DFT results

formula	space group	theory	result
Bi6 Cr2 O15	Ccc2	r²SCAN shifted to the HSE06 gap	n∞ 2.22; high-frequency relative permittivity 4.95; refractive index at a wavelength of 589 nm 2.32; double refraction at long wavelengths 0.052; optical birefringence at 589 nm 0.068; Abbe value 16
Rb2AgRhBr6	P-3m1	r²SCAN+rVV10 shifted to the HSE06 gap	n∞ 2.01; high-frequency relative permittivity 4.05; refractive index at a wavelength of 589 nm 2.15; double refraction at long wavelengths 0.007; optical birefringence at 589 nm 0.032; optical absorption edge at 1 μm⁻¹ (direct transitions only) 2.38 eV
Cl8 Co2 La1 Rb1	R-3	r²SCAN+U+rVV10 shifted to the HSE06 gap	n∞ 1.74; high-frequency relative permittivity 3.03; refractive index at a wavelength of 589 nm 1.77; double refraction at long wavelengths 0.026; optical birefringence at 589 nm 0.032; Abbe value 36
Br4 Ca1 Eu1	P2/m	r²SCAN+rVV10 shifted to the HSE06 gap	n∞ 1.74; high-frequency relative permittivity 3.04; refractive index at a wavelength of 589 nm 1.78; double refraction at long wavelengths 0.054; optical birefringence at 589 nm 0.067; Abbe value 26
Ge1 Te4 Ti1	Cmc2₁	r²SCAN+rVV10 shifted to the HSE06 gap	n∞ 3.97; high-frequency relative permittivity 15.7; refractive index at a wavelength of 589 nm 4.38; double refraction at long wavelengths 0.655; optical birefringence at 589 nm 1.194; optical absorption edge at 1 μm⁻¹ (direct transitions only) 0.99 eV
MgV4O10·4H2O	P-1	r²SCAN+U shifted to the HSE06 gap	n∞ 1.84; high-frequency relative permittivity 3.39; refractive index at a wavelength of 589 nm 1.90; double refraction at long wavelengths 0.146; optical birefringence at 589 nm 0.144; Abbe value 19
Cl12 Cs1 Li3 Sr4	Im-3	r²SCAN+rVV10 shifted to the HSE06 gap	n∞ 1.64; high-frequency relative permittivity 2.68; refractive index at a wavelength of 589 nm 1.66; Abbe value 47; optical absorption edge at 1 μm⁻¹ (direct transitions only) 6.74 eV; calculated optical absorption onset relative to Eg 0.14 eV
Tl2NiTiO6	C2/m	r²SCAN+U shifted to the HSE06 gap	n∞ 2.50; high-frequency relative permittivity 6.25; refractive index at a wavelength of 589 nm 2.75; double refraction at long wavelengths 0.188; optical birefringence at 589 nm 0.203; optical absorption edge at 1 μm⁻¹ (direct transitions only) 2.24 eV